Calculations on a Mg-for-Al substitution adjacent to a vacant Al site in aluminum nitride (charge -1, spin 3/2, about Cs symmetry, nucleus: Al with 4 N at 1.83 to 1.90 Å, 3.88 Å from the atom with the most spin, mean of 2 alike) with HSE06 (remark: the isotropic part lacks core polarization) yield a principal ²⁷Al hyperfine coupling of smallest magnitude of -6.65 MHz, a principal ²⁷Al hyperfine coupling of second-largest magnitude of -7.80 MHz and a largest-magnitude principal value of the ²⁷Al hyperfine tensor of -7.98 MHz.

Calculations on a F-for-O substitution adjacent to a Hf-for-Al substitution in theta-aluminum oxide (C2/m) (charge -1, spin 1/2, on the O site with 3 Al at a mean 1.83 Å and the Al site with 6 O at a mean 1.93 Å, about C1 symmetry, nucleus: Al with 5 O at 1.85 to 2.03 Å, 2.86 Å from the atom with the most spin) with HSE06 (remark: the isotropic part lacks core polarization) yield a principal ²⁷Al hyperfine coupling of smallest magnitude of 242 MHz, a principal ²⁷Al hyperfine coupling of second-largest magnitude of 242 MHz and a largest-magnitude principal value of the ²⁷Al hyperfine tensor of 285 MHz.